Simulation summary

1. CCC on Al-terminated gamma-TiAl(110): rev-vdW-DF2 shortest C-Ti distance (adsorbate C, surface Ti) 2.10 Å, shortest C-Al distance (adsorbate C, surface Al) 2.10 Å, d(C–C) in the adsorbate 1.40 Å
2. CF adsorbed on TiN(111) terminated by a NH monolayer that continues the N sublattice, molecular adsorbate, areal density 1.08 nm⁻²: vdW-DF2 (remark: an idealized termination; at best metastable, as a reacted form is lower in r2SCAN+rVV10; a bond of the surface opens) shortest adsorbate–surface C–Ti distance 2.17 Å
3. Ti(CH3)2Cp2 adsorbed on Si-terminated TiSi(210) (axes b < c < a): rev-vdW-DF2 shortest C-Ti distance (adsorbate C, surface Ti) 2.64 Å, longest intra-adsorbate Ti-C bond length 2.42 Å, longest C–C bond in the adsorbed species 1.43 Å
4. CF2 adsorbed on bare rutile-phase TiO2(110), molecular adsorbate, areal density 0.87 nm⁻²: r2SCAN+rVV10 shortest adsorbate–surface C–Ti distance 2.21 Å, shortest adsorbate–surface C–O distance 1.40 Å, maximum adsorption-induced C–F bond length change 0.059 Å
5. CHC adsorbed on Si/Ti-terminated C54-TiSi2(131) (axes a < b < c): rev-vdW-DF2 shortest C-Ti distance (adsorbate C, surface Ti) 1.98 Å, shortest C-Si distance (adsorbate C, surface Si) 1.88 Å, d(C–C) in the adsorbate 1.44 Å, intramolecular C–H bond length of the adsorbed species 1.11 Å
6. pyridine on clean Ti(0001), molecular adsorbate, areal density 0.84 nm⁻²: r2SCAN+rVV10 (remark: the slab's magnetism is unchecked; the slab's magnetism is probably much exaggerated) shortest adsorbate–surface C–Ti distance 2.26 Å, shortest adsorbate–surface N–Ti distance 2.09 Å, largest change in d(C–C) from the free to the adsorbed molecule 0.138 Å, maximum adsorption-induced C–N bond length change 0.134 Å, maximum adsorption-induced C–H bond length change 0.016 Å
7. adsorbed CH3 on Si/Ti-terminated Ti5Si3(0001): rev-vdW-DF2 (remark: the program warned about an electronic state) shortest C-Ti distance (adsorbate C, surface Ti) 2.35 Å, intramolecular C–H bond length of the adsorbed species 1.13 Å